DFT results

Compound; Space group; Case; Theory; Remark; Defect formation enthalpy ΔHf [eV]
Cd2HgSeTe2; P3m1; neutral Hg-on-Cd antisite (next to 3 Se and 1 Te), 36-atom cell, from the pure elements; TM; doubtful: it includes the strain energy of another functional's geometry; 0.72
Sc2Pt4ZnSi3; P-4m2; neutral Pt interstitial, 30-atom cell, from the pure elements; r2SCAN+SOC; doubtful: it includes the strain energy of another functional's geometry; 0.36
In3N2P; P1; P_i^0 defect, 24-atom cell, from the pure elements; MACE-MPA-0+D3(BJ) (machine-learned potential); -; 1.57
HfMoSi4; P4/mmm; neutral Si vacancy (9-fold site), 24-atom cell, from the pure elements; PET-OMat-S (machine-learned potential); doubtful: a label or description may not fit the structure that was computed; 1.80
Nb15Ta; Cmmm; O_i^0 defect, 32-atom cell, Nb-rich; HSE06; doubtful: it includes the strain energy of another functional's geometry; -4.45
Br5IMoRb2; I4mm; I_Br^0 defect (5-fold site), 36-atom cell, from the pure elements; AM05; doubtful: it includes the strain energy of another functional's geometry; 0.49
Ta3TiC2Sn2; P3m1; neutral Ta interstitial, 32-atom cell, from the pure elements; HSE06; doubtful: it includes the strain energy of another functional's geometry; 6.72
pyrite-type N2Pd; -; V_Pd^0 defect, 48-atom cell, Pd-rich; BLYP; doubtful: it includes the strain energy of another functional's geometry; -0.06
CdMg4O6Zn; Cm; V_Mg^0 defect (site 1 of 4), 36-atom cell, from the pure elements; MACE-MPA-0+D3(BJ) (machine-learned potential); -; 7.09
GaPd2SrZn; I-4m2; V_Zn^0 defect, 25-atom cell, from the pure elements; optB88-vdW; doubtful: it includes the strain energy of another functional's geometry; 0.98
CuGaSi2O6; R3; neutral Ga-on-Cu antisite, 40-atom cell, from the pure elements; PBEsol; -; 1.41
In2Ti9Zn; P4/mmm; V_Ti^0 defect (site 4 of 4), 24-atom cell, from the pure elements; OFR2; doubtful: it includes the strain energy of another functional's geometry; 2.09